Calculated properties

LiCdVF6 in P-31c, element: Li
functional: r2SCAN+U
energy above hull after full Li removal: -17 meV/atom